DFT results

W/o-ZrO2/W stack in short circuit ((001)-oriented Pca2_1 film, (110)-oriented metal), 8 cation planes thick, bcc W strained to fit the film, abrupt single-domain model, polarization counted from cubic fluorite, with 1/2 O added for each outermost cation at its top interface, polarized toward the top interface, planes counted from the interface that the polarization points away from by r²SCAN+rVV10 (remark: not checked against measurements) → out-of-plane polar cation–anion displacement in cation layer 8 0.25 angstrom